| Crystal | Symmetry | Theory | Longitudinal speed of sound in a polycrystal [km/s] | Transverse speed of sound in a polycrystal [km/s] | Elastic Debye temperature [K] |
|---|---|---|---|---|---|
| Cd2HgTe4Zn | Pmm2 | DFT-PBEsol | 3.180 | 1.582 | 165.5 |
| Cu7Ga | Fm-3m | vdW-DF3-opt1 | 5.132 | 2.558 | 376.6 |